{"formula": "(0001) surface of ruthenium with every fcc hollow occupied by one hydrogen atom", "case": "N atom (in C12H33HfN4, which has no bond to the surface; bonded to 2 C and Hf; one of 3 alike) of reacted Hf(NEtMe)4 (turned into C12H33HfN4 (with H from the slab, with no bond to the surface)), areal coverage of 0.63 per square nanometer", "xc": "r2SCAN ΔSCF on r2SCAN+rVV10 geometries", "remark": "not checked against measurements; other products may be lower", "initial-state part of the N 1s shift (relative to N bonded to 2 C and Hf in gaseous Hf(NEtMe)4, after adding the adsorbate-free surface's work function) [eV]": 2.23}
{"formula": "bare GaAs(110)", "case": "O atom (bonded to H and C) of intact adsorbed HCOOH, coverage 0.74 per nm²", "xc": "HSE06 ΔSCF on r2SCAN+rVV10 geometries", "remark": "not checked against measurements; less sure, as electrons probably drifted into a level that the hole pulls down", "BE(O 1s) − BE(O 1s of O bonded to H and C in gaseous HCOOH) [eV]": -1.56}
{"formula": "NbAl3", "sg": "I4/mmm", "case": "B migration by the interstitial mechanism", "xc": "r2SCAN", "remark": "not checked against measurements", "classical energy barrier to three-dimensional migration (no ZPE) [eV]": 2.43, "activation barrier for 3D migration including zero-point vibrational energy [eV]": 2.38}
{"formula": "single H adatom on bare CoSi2(111), ending in a Si-Co-Si trilayer", "xc": "r2SCAN+rVV10", "d_min(adatom–Co) at the lowest-energy adsorption site [Å]": 1.59, "height above the topmost atom of the clean surface at the most stable adsorption site [Å]": 0.86, "atoms-in-molecules (AIM) charge at the lowest-energy site [e]": -0.44, "absolute value of the Hirshfeld-projected spin moment on the adatom, most stable site [μB]": 0.00}
{"formula": "amorphous form of ZrF4", "case": "reaction ZrI* + F* + HI(g) → ZrI2* + HF(g) at a top Zr atom (originally bonded to 6 F), lateral cell area of 1.39 nm²", "xc": "RPBE//r2SCAN+rVV10", "remark": "not checked against measurements; one site of one small amorphous model", "reaction energy of the ligand's uptake [eV]": 1.13}
{"formula": "wurtzite GaN", "sg": "P63mc", "case": "defect pair of Ga-site Li and Ga-site Zn, N↑ − N↓ equivalent to 1 μB at q = 0 and 2 μB at q = -1, higher-lying local minimum at q = -1", "xc": "HISS", "offset ΔQ of the potential energy curve minima for charge states 0 and -1 [amu^½ Å]": 3.20, "ΔR_max between charge states 0 and -1 [Å]": 0.32}
{"formula": "gaseous GaMe(OH)2", "case": "name: dihydroxo(methyl)gallium", "xc": "binary-encounter-Bethe (BEB) theory on Hartree-Fock orbitals with an ωB97M-V threshold", "remark": "this method missed its lab check", "maximum total electron ionization cross section σ_max [Å²]": 8.98}
{"formula": "an extra Ru atom in amorphous Ge2As3Se5", "case": "charge 0, mean over cells", "xc": "r2SCAN", "remark": "a learned potential made the glass; the guest binds to a flaw of the glass in some cells", "q_Bader(Ru) at the starting point of migration [e]": 0.22, "total spin magnetic moment at the initial NEB endpoint [μB]": 0.0, "d_min(Ru–X), X = any atom, migration initial state [Å]": 2.41, "distortion energy of the amorphous matrix in the initial state of migration [eV]": 2.21}
{"formula": "O*-driven removal of the hfac ligand from Rh(hfac)* as adsorbed CF3C(O)2CHC(CF3)O on rhodium(100), leaving Rh*", "case": "hfac: hexafluoroacetylacetonate", "xc": "harmonic transition-state theory on r2SCAN+rVV10//rev-vdW-DF2", "remark": "the same calculation in rev-vdW-DF2 missed its lab check on barriers; the saddle is only one stage's, and another may be higher; the barrier may be too low, as DFT didn't follow the whole path; the barrier may be far too high, as the path may not begin at the reactant's lowest pose; DFT didn't follow the whole path", "base-10 logarithm of the per-site reverse rate constant in s⁻¹ at 300 °C and unit coverages": 5.2}
{"formula": "gaseous Cr(CO)5", "case": "name: pentacarbonylchromium", "xc": "G0W0@ωB97X-D3(BJ)//ωB97X-D3(BJ)", "remark": "not checked against measurements", "vertical ionization energy from occupied level 7 (counted from the HOMO, degenerate levels as one) [eV]": 15.3, "vertical ionization energy from occupied level 8 (counted from the HOMO, degenerate levels as one) [eV]": 15.8, "vertical ionization energy from occupied level 9 (counted from the HOMO, degenerate levels as one) [eV]": 16.1, "vertical ionization energy from occupied level 10 (counted from the HOMO, degenerate levels as one) [eV]": 16.7, "vertical ionization energy from occupied level 11 (counted from the HOMO, degenerate levels as one) [eV]": 18.4, "vertical ionization energy from occupied level 12 (counted from the HOMO, degenerate levels as one) [eV]": 18.9}
{"formula": "amorphous In-Zn oxide (In:Zn = 1:3)", "case": "O atom (bonded to 1 In and 3 Zn; 2.93 Å from the defect) at an O vacancy holding two H (charge +2; as one H on metal and a hydroxyl; the missing O was bonded to 4 Zn; nearest metals Zn at 1.9 Å, Zn at 1.9 Å, Zn at 2.1 Å, Zn at 3.2 Å and Zn at 3.4 Å)", "xc": "r2SCAN", "remark": "such values missed their lab check; a learned potential made the glass; the sign means little, as η is near 1", "¹⁷O QCC (C_Q) [MHz]": 2.20, "electric field gradient asymmetry parameter": 0.93}
{"formula": "amorphous In-Ga-Zn oxide (In:Ga:Zn = 2:1:3)", "case": "O atom (bonded to 2 In and 1 Ga; 3.78 Å from the defect) at interstitial H (charge +1; as a hydroxyl; nearest metals In at 2.5 Å, Zn at 2.6 Å, In at 2.6 Å, Zn at 2.7 Å and Zn at 2.8 Å)", "xc": "r2SCAN", "remark": "not checked against measurements; a learned potential made the glass; without the cell's charged background, about 0.2 eV higher per unit of positive charge; with the core hole its sign may differ", "initial-state O 1s core-level shift (CLS) from the mean O binding energy in the defect-free film [eV]": -0.11, "O 1s binding energy shift without final-state effects, relative to the same atom in the absence of the defect [eV]": 0.10}
{"formula": "Si0.5Ge0.5(100)-(2×1) with its dimer atoms each bearing one F", "case": "etch step (*Ge)2(*GeF)SiF + F(g) → (*Ge)(*GeF)SiF2 + *Ge• (F• breaking the Si-Ge back bond, from the Si side), bonded neighbors of one Si in the initial state: F (1.59 Å), Ge (2.38 Å), Ge (2.39 Å), Ge (2.46 Å), lateral cell area 1.22 nm²", "xc": "HSE06-D3(BJ)//r2SCAN+rVV10", "remark": "not checked against measurements; its electronic state is in doubt; one random arrangement of the alloy", "reaction energy referenced to the separated reactants [eV]": -3.56}
{"formula": "the reaction CHNC* → CH* + CN* on Sc/Si-terminated ScSi(010) (axes c < a < b)", "xc": "rev-vdW-DF2", "TS N···C distance (bond cleavage) [Å]": 1.84, "transition-state imaginary-mode wavenumber with immobile slab atoms, sign dropped [1/cm]": 549, "net Bader charge of the adsorbate at the transition state [e]": -1.75, "zero-point energy correction to the forward activation energy [eV]": -0.06}
{"formula": "wurtzite BeO", "sg": "P63mc", "case": "interstitial N, q = -1, w/o free-carrier scattering, directional avg.", "xc": "r2SCAN + T-matrix and Boltzmann transport", "remark": "this method missed its lab check on dopants that give free carriers; the defect's scattering is probably a little low", "critical defect density nc for a 10% loss of lattice thermal conductivity (LTC) at room temperature [per cm³]": 6.5e+18, "critical defect density nc for a 50% loss of lattice thermal conductivity (LTC) at room temperature [per cm³]": 7.4e+19}
{"formula": "a regular O atom near the interface of amorphous Al2O3 on SnO(001)", "case": "2.7 Å into the amorphous Al2O3 from interface 1, total charge +1, reaction: O-H → H on another O, sought towards the channel's middle", "xc": "HISS", "remark": "one path at one site in one model; not checked against measurements", "forward barrier height [eV]": 0.86, "reverse energy barrier [eV]": 2.33, "reaction energy, ΔE [eV]": -1.47}
{"formula": "gaseous MoHF", "case": "name: fluorohydridomolybdenum", "xc": "binary-encounter-Bethe (BEB) theory on G0W0 levels//ωB97X-D3(BJ)", "remark": "not checked against measurements", "Maxwellian electron-impact ionization rate coefficient at Te = 2 eV [m³/s]": 3.9e-16, "Maxwellian electron-impact ionization rate coefficient at Te = 3 eV [m³/s]": 2.6e-15, "Maxwellian electron-impact ionization rate coefficient at Te = 5 eV [m³/s]": 1.4e-14, "Maxwellian electron-impact ionization rate coefficient at Te = 10 eV [m³/s]": 6.1e-14}
{"formula": "aqueous cleavage of the Si-N bond of Si(OSiH3)2(NH2)-NHSiH3 (a cluster model of silicon oxynitride) by HO2⁻ (keeping its O-O bond)", "case": "associative attack at 1 molar etchant, with 3 more water molecules included explicitly", "xc": "ωB97M-V/SMD//B3LYP-D4", "remark": "this method missed its lab check", "complexation free energy at 25 °C (reactant complex minus separated reactants) [kJ/mol]": 18.9, "ΔG for forming the first intermediate, an adduct, from the separate reactants at 25 °C [kJ/mol]": 0.4, "relative free energy of the second transition structure (H transfer) at 25 °C, with the sum of the isolated reactants set to zero [kJ/mol]": 29.5, "Gibbs free energy change from the separated reactants to the second intermediate, an adduct, at 25 °C [kJ/mol]": 28.6, "TS3 free energy vs. free reactants (Si-N bond rupture, 25 °C) [kJ/mol]": 37.8, "Gibbs energy ΔG of the post-reactive complex relative to the reactants at infinite separation (25 °C) [kJ/mol]": -19.2}
{"formula": "the reaction AlH(CH3)2F* → AlH(CH3)F* + CH3* on Al/Ru-terminated RuAl(110)", "xc": "harmonic transition-state theory on RPBE//rev-vdW-DF2", "base-10 logarithm of the forward reaction rate constant in s⁻¹ at 200 °C": 10.5, "base-10 logarithm of the forward reaction rate constant in s⁻¹ at 300 °C": 10.9, "base-10 logarithm of the forward reaction rate constant in s⁻¹ at 400 °C": 11.1, "base-10 logarithm of the per-site reverse rate constant in s⁻¹ at 300 °C and unit coverages": 3.3}
{"formula": "the reaction Si3H8* + Br* → SiH3SiH2SiH2* + HBr* on Mo/Si-terminated tetragonal MoSi2(110)", "xc": "harmonic transition-state theory on r2SCAN+rVV10//rev-vdW-DF2", "remark": "the same calculation in rev-vdW-DF2 missed its lab check on barriers; a bond is so stretched that an adsorbate may be little more than its pieces", "base-10 logarithm of the per-site reverse rate constant in s⁻¹ at 300 °C and unit coverages": 11.0}
{"formula": "low-density amorphous structure of InGaZnO4 at 4.75 grams per cubic centimetre", "case": "O atom (bonded to 2 Ga and 1 Zn; 2.79 Å from the defect) at an O vacancy holding two H (charge 0; as two H on metals; the missing O was bonded to 1 In and 3 Zn; nearest metals Zn at 1.8 Å, In at 1.9 Å, Zn at 2.0 Å, Zn at 3.2 Å and Zn at 3.2 Å)", "xc": "LAK on r2SCAN geometries", "remark": "such values missed their lab check; a learned potential made the glass; includes a lasting rearrangement of the glass", "¹⁷O QCC (C_Q) [MHz]": 5.28}
{"formula": "the gas-phase dissociative ionization e⁻ + SbCl3(thf) → SbCl2(thf) + Cl⁺ + 2 e⁻", "case": "thf: tetrahydrofuran", "xc": "CCSD(T)//ωB97X-D3(BJ)", "remark": "not checked against measurements", "thermochemical onset at 0 K [eV]": 16.34}
{"formula": "clean (100) surface of MgO", "case": "ligand transfer O* + CF4 → O-CF3* + F*, which hands F to a top Mg atom (originally bonded to 5 O), lateral cell area of 1.41 nm²", "xc": "transition-state theory on RPBE//r2SCAN+rVV10", "remark": "not checked against measurements", "log10(rate/s⁻¹) per free site, from the gas at 1 Torr and 150 °C": -31.2, "log10(rate/s⁻¹) per free site, from the gas at 1 Torr and 250 °C": -24.9, "log10(rate/s⁻¹) per free site, from the gas at 1 Torr and 350 °C": -20.5}
{"formula": "amorphous Ga-Zn-O with Ga:Zn = 1:1", "case": "O atom (bonded to 2 Ga and 1 Zn; 2.87 Å from the defect) at interstitial H (charge +1; as a hydroxyl; nearest metals Ga at 2.4 Å, Zn at 2.4 Å, Ga at 3.0 Å, Zn at 3.1 Å and Zn at 3.5 Å)", "xc": "LAK on r2SCAN geometries", "remark": "such values missed their lab check; a learned potential made the glass", "¹⁷O QCC (C_Q) [MHz]": 4.90}
{"formula": "tetragonal BaTiO3", "case": "Ba-site Mo", "xc": "DD-RSH-CAM", "remark": "the perfect host is probably unstable at 0 K", "minimum Mo–O interatomic distance in charge state +1 [Å]": 1.96, "off-center displacement of Mo (charge state +1) [Å]": 0.91, "minimum Mo–O interatomic distance in charge state 0 [Å]": 1.95, "off-center displacement of Mo (charge state 0) [Å]": 0.92}
{"formula": "outward P diffusion at TiSi(210) (Si/Ti termination)", "case": "axes b < c < a, 1.0 P atoms/nm², from its most stable site up to 2.15 Å deep to that on the surface", "xc": "rev-vdW-DF2", "remark": "not checked against measurements; metastable, as a structure with a displaced host atom lies over 1 eV lower; a lower route may have been missed; the saddle leads to a state with a displaced host atom; not the effective barrier, as the route passes a lower minimum that would trap the atom", "energy of the saddle point relative to the starting site, without zero-point energy [eV]": 0.16}
{"formula": "amorphous ZrO2 on amorphous Al2O3", "case": "O atom (bonded to 1 Al at 1.76 Å and 2 Zr at 2.04 to 2.24 Å; 2.0 Å from the defect's centre; 0.6 Å into the amorphous Al2O3 from the interface) at an O vacancy (charge +2; 2.0 Å into the amorphous Al2O3 from the interface) in a stack", "xc": "HSE06 ΔSCF", "remark": "atoms' shifts narrowly missed their lab check; one small model of the interface; includes a wider rearrangement of the stack; includes this model's interface dipole", "O 1s binding energy shift relative to the average inside the defect-free amorphous ZrO2 [eV]": 0.53}
{"formula": "polar o-phase (Pca21) HfO2 (111) film with 5 layers of metal ions and vacuum on both sides", "case": "P ∥ c, 4 × (O → NH) per face, 45 Å² cell", "xc": "one-shot HSE06 on r2SCAN+rVV10 orbitals and geometries", "remark": "not checked against measurements; sensitive to the arrangement of H; the k-mesh can miss a band edge", "E_vac − E_CBM(bulk) at the negative polar face [eV]": 0.73}
{"formula": "LaCl3(10-10)", "case": "reaction La* + 3 Cl* + 3 CH3OH(g) → La vacancy + La(OCH3)3(g) + 3 HCl(g) at a top La atom (originally bonded to 8 Cl), lateral cell area of 1.96 nm²", "xc": "rev-vdW-DF2//r2SCAN+rVV10", "remark": "r2SCAN+rVV10 missed its lab check on which materials etch", "overall reaction energy, normalized per atom removed [eV]": 6.05}
{"formula": "H3O⁺-assisted Si–O scission of Si(OH)3-OSi(NH2)3 (SiON cluster model) by HF in water", "case": "extra explicit H2O: 3, etchant: 1 mol/L, preassociated, mechanism: associative", "xc": "r2SCAN-D4/SMD//B3LYP-D4", "remark": "this method missed its lab check; the change with temperature is unreliable", "log10 of the Eyring rate constant per bond (s⁻¹) at 80 °C and 1 M preassociated etchant": 7.7}
{"formula": "CaF2(111)", "case": "reaction Ca* + 2 F* + CO(g) → Ca vacancy + CaF2(CO)(g) at a top Ca atom (originally bonded to 7 F), lateral cell area of 1.52 nm²", "xc": "ωB97M-V//r2SCAN+rVV10", "remark": "not checked against measurements", "overall reaction energy, normalized per atom removed [eV]": 6.34}
{"formula": "initially bare 4H-SiC(11-20), after adsorbing 29.8 F per nm²", "case": "reaction HF(g) → F(surface) + 1/2 H2(g), 1.07 nm² cell", "xc": "rev-vdW-DF2//r2SCAN+rVV10", "remark": "r2SCAN+rVV10 missed its lab check on metals; a rebuilt layer, which a real surface needn't reach", "integral reaction energy at this coverage, averaged from zero coverage [eV]": -1.09}